| compound | space group | case | functional | computed E$_g$ (direct) [eV] |
|---|---|---|---|---|
| Ag2TeI6 | R-3 | - | RS-DDH | 2.459 |
| Al$_3$P$_2$As | P-4m2, tetragonal | - | DD-RSH-CAM | 2.207 |
| Mg3BN3 | P4/mmm | +2.4% uniaxial strain along [001], other dimensions held | MS0 | 1.100 |
| GeZr$_4$S$_3$Se$_7$ | P3m1, trigonal | - | HSE12s | 1.111 |